Computed values

When Au (111) on top of X1 oxyorthosilicate-structured La2SiO5 (100) is calculated with r²SCAN+rVV10 with HSE06 band edges, the Schottky barrier height for electrons is 3.74 eV.
We ran a dielectric-dependent hybrid + SOC on the Ca0.5Ba0.5SnO3/Bi0.5La0.5ScO3 heterojunction on BaSnO3(001) (remark: this method failed a lab check: barrier for electrons) and found that its CBO (second layer − the first layer) is 1.619 eV.
When a hexagonal CdS (11-20)/ZnCN2 (110) stack is calculated with r²SCAN+rVV10, the interface separation energy is 0.55 J m⁻², the shortest interfacial contact distance is 2.32 Å and the interfacial dipole is -0.05 eV.
When BaCl2 (001) with a CaMg2Sb2 (0001) overlayer is calculated with r²SCAN+rVV10 with HSE06 band edges, the VBO (film − the substrate) is 4.51 eV and the CBO (film − the substrate) is -0.56 eV.
When a V3Sb (100)/CuAl2 (101) stack is calculated with r²SCAN+rVV10, the interface separation energy is 3.49 J m⁻², the shortest interfacial contact distance is 2.47 Å and the ΔΦ (film relative to the substrate) is -1.02 eV.
When a tetragonal HfO2 (001) (distorted by relaxation)/WSi2 (001) stack is calculated with r²SCAN+rVV10 (remark: an idealized interface; this method failed its lab check), the frozen-ion inverse interfacial capacitance is 0.1 m²/F and the EOT adder in the frozen-ion approximation is 0.0 Å.
When Cr (110) on top of orthorhombic perovskite-structured NaTaO3 (120) is calculated with r²SCAN+rVV10, the interfacial distance is 1.22 Å.
When CdZnTe2 (100) [zincblende (110)] with a Si3Ge (112) [diamond structure (110)] overlayer is calculated with r²SCAN+rVV10 with HSE06 band edges, the VBO (film − the substrate) is 0.73 eV and the CBO (film − the substrate) is 0.02 eV.